Simulation summary

Cs2Pd2Pt (P-3m1); DFT (r2SCAN); net magnetization 0.00 μB/atom
orthorhombic YCu2 (No. 74); r²SCAN+rVV10; net magnetization 0.00 μB/atom
tetragonal LiCrNH (No. 123); DFT (r2SCAN); net magnetization 0.00 μB/atom
Ca2InN (P63/mmc); r²SCAN+rVV10; net magnetization 0.00 μB/atom
tetragonal MgMo2B2 (No. 127); DFT (r2SCAN); net magnetization 0.00 μB/atom
monoclinic YTiO2N (No. 9); DFT (r2SCAN); net magnetization 0.00 μB/atom
hexagonal AuTiS2 (No. 187); DFT (PBE); net magnetization 0.00 μB/atom
LiMoO2(PO4) (Fddd); DFT (r2SCAN); net magnetization 0.00 μB/atom
orthorhombic MoNiB (No. 62); DFT (r2SCAN); net magnetization 0.00 μB/atom
hexagonal YZnGa (No. 194); r²SCAN+rVV10; net magnetization 0.00 μB/atom
cubic K2CaRuH6 (No. 225); r²SCAN+rVV10; net magnetization 0.00 μB/atom
orthorhombic Sr3SnSe4 (No. 25); DFT (r2SCAN); net magnetization 0.00 μB/atom
tetragonal BiOBr (No. 129); r²SCAN+D4; net magnetization 0.00 μB/atom
trigonal CsCuAu2S2 (No. 162); r²SCAN+rVV10; net magnetization 0.00 μB/atom
CuTa2PS2 (P63mc); DFT-LDA; net magnetization 0.00 μB/atom
rhombohedral La2InBr (No. 166); r²SCAN+rVV10; net magnetization 0.00 μB/atom